DFT results

Ca3Sb2Te2S4 in R-3m, No. 166 / r²SCAN+rVV10 / net magnetic moment: 0.00 μB/atom